Computed values

Q: What does HSE06 give for Au1 Cd1 Cu1 Ge1 S3 Te1 in No. 1 (pressurized to 1 GPa)?
A: The computed Eg^dir is 0.948 eV.